Compound & Case & Functional & Remark & ⁷³Ge Fermi contact hyperfine interaction [MHz] & ⁷³Ge dipolar hyperfine constant T (A∥ = a_iso + 2T) [MHz] \\
\hline
zinc-blende SiGe & defect pair of substitutional C on the Si site and a missing Si atom, an ordered alloy, charge -1, spin 1/2, about Cs symmetry, nucleus: Ge with 3 Si at 2.42 to 2.45 Å, 3.38 Å from the atom with the most spin & HSE06 & the ground state is unsure; may be spin-contaminated; rough, as it's sensitive to the k-mesh; the isotropic part lacks core polarization & -144 & -4.84 \\